Crystal & Space group & Case & Method & Remark & Result \\
\hline
monoclinic Se$_8$S & C2 & - & r2SCAN+rVV10 & - & ρ 4.61 g/cc; energy relative to competing phases 12 meV atom⁻¹; energy of cohesion 2.73 eV per atom \\
Ni2Be2P & P-3m1 & (10-11) surface, no spin & DFT (r2SCAN) & - & surface energy per unit area 0.83 J m-2 \\
Mg2Nb2O7 & C2/c & - & hybrid DFT (HSE06) & - & computed energy band gap 4.92 eV \\
TiAuAl & F-43m & carriers: holes & PBEsol, with the gap widened to HSE06's & - & electronic part of the relative permittivity after widening the bandgap to that of HSE06 20.9; static dielectric constant with the band gap corrected to the HSE06 value 25.2 \\
cubic Ba$_2$SnSbO$_6$ & Fm-3m & - & DFT (r2SCAN) & - & computed energy band gap 0.00 eV \\
Be2Si5N8 & P-42m & (102) surface & DFT (r2SCAN) & may be polar & surface energy per unit area 3.00 J m-2 \\
monoclinic VO(PO$_4$) & C2 & - & DFT (r2SCAN) & - & ρ 3.37 g/cc; energy relative to competing phases 7 meV atom⁻¹; energy of cohesion 5.61 eV per atom \\
rhombohedral CrZrV$_2$O$_6$ & R3 & - & hybrid HSE06, Reuss's bound at 300 K & - & Reuss bulk modulus B$_R$ at 300 K (HSE06) 195.3 GPa \\
orthorhombic CsDySb$_2$Te$_5$ & Pnma & - & r2SCAN+rVV10 & - & V/N 36.7 Å³ per atom \\
tetragonal AgGaGeSiP$_4$ (100) & I-4 & - & DFT (r2SCAN) & - & surface energy per unit area 0.92 J m-2 \\
orthorhombic Cs$_2$Pb$_2$O$_3$ & Pnna & - & hybrid DFT (HSE06) & - & E$_{form}$ -1.19 eV per atom \\
tetragonal Ba$_2$AuInO$_4$ & P4/mmm & - & DFT (r2SCAN) & - & average screening contribution to the O 1s shift 1.25 eV \\